The vacancy–nitrogen complex (Va_O–N_O) in baddeleyite-type hafnium oxide was studied in HSE06 (remark: N_O–v_O(+6) may not be converged), where its complex binding energy for N_O^•••• + Va_O^•• -> (N_O-Va_O)^•••••• (energy cost of separating the pair) equals -0.93 eV.